{"formula": "Ruddlesden-Popper Ba4Ti3O10", "case": "(001) film at -2% biaxial strain, space group Fmm2", "xc": "r2SCAN+rVV10", "remark": "not checked against measurements", "oxygen character of the valence-band-edge states": 0.99, "proportion of the conduction band edge derived from titanium states": 0.96}
{"formula": "rock-salt CaO with 2 Be for Ca in 16 formula units", "case": "one quasi-random cell, stress-free, space group P-1", "xc": "r2SCAN+rVV10", "remark": "not checked against measurements", "oxygen character of the valence-band-edge states": 0.95, "calcium character of the valence-band-edge states": 0.05, "proportion of the conduction band edge derived from calcium states": 0.94, "proportion of the conduction band edge derived from oxygen states": 0.05}
{"formula": "SrZrO3 (perovskite, 8 f.u.) with Zr-for-Sr substitution (×1) and Sr vacancy (×1)", "case": "lowest-energy configuration found, zero stress, space group Pmm2", "xc": "r2SCAN+rVV10", "remark": "not checked against measurements", "oxygen character of the valence-band-edge states": 0.97, "proportion of the conduction band edge derived from zirconium states": 0.81, "proportion of the conduction band edge derived from strontium states": 0.12, "proportion of the conduction band edge derived from oxygen states": 0.07}
{"formula": "rutile cell of 16 TiO2 formula units in which 1 In and 1 P occupy Ti sites", "case": "energetically most favorable arrangement found, stress-free monoclinic cell (Cm)", "xc": "r2SCAN+rVV10", "remark": "not checked against measurements", "oxygen character of the valence-band-edge states": 0.97, "proportion of the conduction band edge derived from titanium states": 0.95}
{"formula": "anatase-structured TiO2–SiO2 ordered as a (100) superlattice", "case": "3 and 1 cation planes in turn, stress-free, space group Pmma", "xc": "r2SCAN+rVV10", "remark": "not checked against measurements", "oxygen character of the valence-band-edge states": 0.97, "proportion of the conduction band edge derived from titanium states": 0.98}
{"formula": "perovskite BaZrO3 with 1 La and 1 K co-substituted on the Ba site in 8 formula units", "case": "most stable configuration found, cell and ions fully relaxed, P-4m2 symmetry", "xc": "r2SCAN+rVV10", "remark": "not checked against measurements", "oxygen character of the valence-band-edge states": 0.98, "proportion of the conduction band edge derived from zirconium states": 0.85, "proportion of the conduction band edge derived from oxygen states": 0.07, "proportion of the conduction band edge derived from barium states": 0.05}
{"formula": "Ruddlesden-Popper form of Sr4Hf3O10", "case": "pseudomorphic (001) layer, equibiaxial strain +2%, crystal symmetry P21/c", "xc": "r2SCAN+rVV10", "remark": "not checked against measurements; the Ruddlesden-Popper cell can't hold tilts that may lower it", "oxygen character of the valence-band-edge states": 0.95, "proportion of the conduction band edge derived from hafnium states": 0.82, "proportion of the conduction band edge derived from strontium states": 0.13, "proportion of the conduction band edge derived from oxygen states": 0.05}
{"formula": "SrZrO3 perovskite with 2 Sc on Zr sites and 1 oxygen vacancy per 8 f.u.", "case": "lowest-energy ordering sampled, stress-free Pm structure", "xc": "r2SCAN+rVV10", "remark": "not checked against measurements", "oxygen character of the valence-band-edge states": 0.95, "proportion of the conduction band edge derived from scandium states": 0.35, "proportion of the conduction band edge derived from strontium states": 0.32, "proportion of the conduction band edge derived from oxygen states": 0.30}